Computed values

Within DFT-r2SCAN, tetragonal TiV4Cr (P4/mmm) is found to have a plasma energy of 3.66 eV, a square root of the mean-square Fermi velocity of 2.70 ×10⁵ m/s, a λ × ρ0 of 11.1 ×10⁻¹⁶ Ω m², a lowest free-carrier plasma energy of 2.66 eV, a maximum plasma frequency of 4.08 eV and a resistivity × MFP along the best axis of 9.12 ×10⁻¹⁶ Ω m².
Within DFT-r2SCAN, orthorhombic BaCaPd2Al4 (Amm2) is found to have a plasma energy of 3.86 eV, a square root of the mean-square Fermi velocity of 5.91 ×10⁵ m/s, a λ × ρ0 of 20.4 ×10⁻¹⁶ Ω m², a lowest free-carrier plasma energy of 3.40 eV, a maximum plasma frequency of 4.26 eV and a resistivity × MFP along the best axis of 17.8 ×10⁻¹⁶ Ω m².
Mg2B (R3m) was studied in DFT-r2SCAN, where its plasma energy equals 5.92 eV, its square root of the mean-square Fermi velocity equals 8.60 ×10⁵ m/s, its λ × ρ0 equals 13.1 ×10⁻¹⁶ Ω m², its lowest free-carrier plasma energy equals 5.13 eV, its maximum plasma frequency equals 6.28 eV and its resistivity × MFP along the best axis equals 12.0 ×10⁻¹⁶ Ω m².
Within DFT-r2SCAN, tetragonal Y2Pt9Cu (P4/mmm) is found to have a plasma energy of 4.10 eV, a square root of the mean-square Fermi velocity of 3.46 ×10⁵ m/s, a λ × ρ0 of 11.7 ×10⁻¹⁶ Ω m², a lowest free-carrier plasma energy of 2.68 eV, a maximum plasma frequency of 4.65 eV and a resistivity × MFP along the best axis of 9.52 ×10⁻¹⁶ Ω m².
NiS (P63/m) was studied in DFT-r2SCAN, where its plasma energy equals 3.02 eV, its square root of the mean-square Fermi velocity equals 3.66 ×10⁵ m/s, its λ × ρ0 equals 20.5 ×10⁻¹⁶ Ω m², its lowest free-carrier plasma energy equals 2.43 eV, its maximum plasma frequency equals 3.93 eV and its resistivity × MFP along the best axis equals 11.6 ×10⁻¹⁶ Ω m².
Within DFT-r2SCAN, V4GaSnC2 (P-6m2) is found to have a plasma energy of 3.36 eV, a square root of the mean-square Fermi velocity of 3.03 ×10⁵ m/s, a λ × ρ0 of 14.7 ×10⁻¹⁶ Ω m², a lowest free-carrier plasma energy of 1.84 eV, a maximum plasma frequency of 3.90 eV and a resistivity × MFP along the best axis of 11.0 ×10⁻¹⁶ Ω m².
Within DFT-r2SCAN, orthorhombic Ti4ZnBi (Cmmm) is found to have a plasma energy of 3.15 eV, a square root of the mean-square Fermi velocity of 3.69 ×10⁵ m/s, a λ × ρ0 of 19.2 ×10⁻¹⁶ Ω m², a lowest free-carrier plasma energy of 2.45 eV, a maximum plasma frequency of 3.52 eV and a resistivity × MFP along the best axis of 15.3 ×10⁻¹⁶ Ω m².
monoclinic Pt8B2P (C2/m) was studied in DFT-r2SCAN, where its plasma energy equals 3.88 eV, its square root of the mean-square Fermi velocity equals 4.44 ×10⁵ m/s, its λ × ρ0 equals 16.3 ×10⁻¹⁶ Ω m², its lowest free-carrier plasma energy equals 3.42 eV, its maximum plasma frequency equals 4.25 eV and its resistivity × MFP along the best axis equals 13.8 ×10⁻¹⁶ Ω m².
tetragonal Hf2NbPt (P4/mmm) was studied in DFT-r2SCAN, where its plasma energy equals 5.63 eV, its square root of the mean-square Fermi velocity equals 5.49 ×10⁵ m/s, its λ × ρ0 equals 8.86 ×10⁻¹⁶ Ω m², its lowest free-carrier plasma energy equals 4.29 eV, its maximum plasma frequency equals 6.19 eV and its resistivity × MFP along the best axis equals 7.38 ×10⁻¹⁶ Ω m².
Within DFT-r2SCAN, hexagonal Tb12Re5C15 (P-62m) is found to have a plasma energy of 1.37 eV, a square root of the mean-square Fermi velocity of 2.05 ×10⁵ m/s, a λ × ρ0 of 59.0 ×10⁻¹⁶ Ω m², a lowest free-carrier plasma energy of 1.37 eV, a maximum plasma frequency of 1.38 eV and a resistivity × MFP along the best axis of 52.8 ×10⁻¹⁶ Ω m².
Within DFT-r2SCAN, Sc4ZnGeC2 (P-6m2) is found to have a plasma energy of 3.84 eV, a square root of the mean-square Fermi velocity of 6.17 ×10⁵ m/s, a λ × ρ0 of 22.9 ×10⁻¹⁶ Ω m², a lowest free-carrier plasma energy of 0.70 eV, a maximum plasma frequency of 4.68 eV and a resistivity × MFP along the best axis of 15.7 ×10⁻¹⁶ Ω m².
Within DFT-r2SCAN, Y5PtIn2 (Pbam) is found to have a plasma energy of 1.97 eV, a square root of the mean-square Fermi velocity of 2.36 ×10⁵ m/s, a λ × ρ0 of 31.8 ×10⁻¹⁶ Ω m², a lowest free-carrier plasma energy of 1.44 eV, a maximum plasma frequency of 2.33 eV and a resistivity × MFP along the best axis of 24.2 ×10⁻¹⁶ Ω m².
orthorhombic SrRhGa4 (Pmma) was studied in DFT-r2SCAN, where its plasma energy equals 3.94 eV, its square root of the mean-square Fermi velocity equals 6.62 ×10⁵ m/s, its λ × ρ0 equals 22.1 ×10⁻¹⁶ Ω m², its lowest free-carrier plasma energy equals 3.29 eV, its maximum plasma frequency equals 4.54 eV and its resistivity × MFP along the best axis equals 17.4 ×10⁻¹⁶ Ω m².
Within DFT-r2SCAN, orthorhombic Ce3Sn5 (Cmcm) is found to have a plasma energy of 2.06 eV, a square root of the mean-square Fermi velocity of 2.33 ×10⁵ m/s, a λ × ρ0 of 30.2 ×10⁻¹⁶ Ω m², a lowest free-carrier plasma energy of 1.89 eV, a maximum plasma frequency of 2.26 eV and a resistivity × MFP along the best axis of 26.6 ×10⁻¹⁶ Ω m².
hexagonal Rh5B4 (P63/mmc) was studied in DFT-r2SCAN, where its plasma energy equals 3.61 eV, its square root of the mean-square Fermi velocity equals 3.39 ×10⁵ m/s, its λ × ρ0 equals 16.0 ×10⁻¹⁶ Ω m², its lowest free-carrier plasma energy equals 3.40 eV, its maximum plasma frequency equals 3.71 eV and its resistivity × MFP along the best axis equals 15.6 ×10⁻¹⁶ Ω m².
Within r2SCAN+U, tetragonal CuRu2O6 (P42/mnm) is found to have a plasma energy of 1.48 eV, a square root of the mean-square Fermi velocity of 1.64 ×10⁵ m/s, a λ × ρ0 of 39.6 ×10⁻¹⁶ Ω m², a lowest free-carrier plasma energy of 0.88 eV, a maximum plasma frequency of 1.71 eV and a resistivity × MFP along the best axis of 30.3 ×10⁻¹⁶ Ω m².